Calculated properties

Q: What does DFT (r2SCAN) give for an In atom (neighbours O at 2.11, 2.11, 2.12, 2.24 and 2.39 Å; nearest metal Ga at 2.87 Å; 4.89 Å from the defect) at an O vacancy holding one H (charge 0; as H on metal; the missing O was bonded to 1 In, 1 Ga and 1 Zn; nearest metals In at 1.5 Å, Ga at 1.8 Å, Zn at 2.2 Å, Zn at 3.4 Å and Zn at 3.5 Å) in reduced-density amorphous InGaZnO4 (ρ = 5.24 g cm⁻³) (remark: a learned potential made the glass; this form is never the stable one in HSE06)?
A: The N_s↑ − N_s↓ in the atom's PAW sphere is 0.007 electrons, the p contribution to the atom's net spin in its projector augmented-wave (PAW) sphere is 0.003 electrons and the d spin density integrated over the atom's PAW sphere is 0.000 electrons.